Simulation summary

| crystal | symmetry | method | bulk modulus from hydrostatic compression [GPa] |
|---|---|---|---|
| Ca2Si | Fm-3m | r2SCAN, under hydrostatic pressure | 39 |
| Ag3VO4 | P21212 | r2SCAN, under hydrostatic pressure | 72 |
| tetragonal Fe$_9$Co$_4$ | I4/m, tetragonal | r2SCAN, under hydrostatic pressure | 193 |
| rhombohedral LuCuTe$_2$ | R$\bar{3}$m, rhombohedral | r2SCAN+rVV10, under hydrostatic pressure | 62 |
| tetragonal MnBe$_3$ | I4/mmm, tetragonal | r2SCAN, under hydrostatic pressure | 166 |
| trigonal K$_3$Ni$_3$GeTa$_3$O$_{17}$ | P3m1, trigonal | r2SCAN, under hydrostatic pressure | 196 |
| rhombohedral Mg$_3$Rh$_2$H$_{12}$ | R3, rhombohedral | r2SCAN, under hydrostatic pressure | 45 |
| rhombohedral Co$_2$B$_6$O$_9$F$_3$(NO$_3$) | R3, rhombohedral | r2SCAN+U+rVV10, under hydrostatic pressure | 40 |
| rhombohedral Y$_2$ScFe$_6$Os$_3$B$_6$ | R$\bar{3}$m, rhombohedral | r2SCAN, under hydrostatic pressure | 198 |
| trigonal Fe$_2$Co$_3$Sn | P$\bar{3}$m1, trigonal | r2SCAN, under hydrostatic pressure | 183 |